monoclinic AlIrFe<sub>6</sub> (C2/m, No. 12); TM; magnetic moment 1.9 Bohr magnetons per atom
Nb2MoZn (P4/mmm), Ti substituting for Nb, 1 in 16; r2SCAN+SOC (remark: doubtful: it includes the strain energy of another functional's geometry); substitution energy -0.4 eV
monoclinic Al<sub>3</sub>BNP<sub>3</sub> (Cm, No. 8); PET-OMAD-S+D3(BJ) (machine-learned potential); minimum optical phonon frequency ω<sub>min</sub> at the Γ point (imaginary modes negative) 97.36 cm-1
tetragonal TlNa<sub>2</sub>PO<sub>4</sub> (I-42m, No. 121); hybrid DFT (HSE06); average volume per atom 15 Å^3/atom
MnWNb₁₄ (#123), neutral Nb vacancy (site 2 of 5), 32-atom cell; DFT (r2SCAN); electronic density of states near the Fermi level (within about 0.4 eV) 1.117 states/eV per atom
orthorhombic BiLi<sub>9</sub>Sb<sub>2</sub> (Immm, No. 71); DFT (r2SCAN); average volume per atom 18 Å^3/atom
Ti3TaGa2N2 (P3m1), Mn substituting for Ti (site 2 of 3), 1 in 12; r2SCAN+rVV10; substitution energy 1.9 eV
trigonal SrH<sub>2</sub>S<sub>2</sub> (P-3m1, No. 164), two-dimensional structure, 1 layer; r2SCAN+D3(BJ); electron affinity χ 1.0 eV